First-principles data

Task: estimate the PET-OMAD-S (machine-learned potential) result for the vanadium niobium carbide VNbC2 (space group P4/mmm).
Answer: energy relative to the R-3m order 34.60 meV/atom

Q: What does PBE give for intermetallic PtPd (space group Imma)?
A: The energy relative to the R-3m order is 4.838 meV/atom.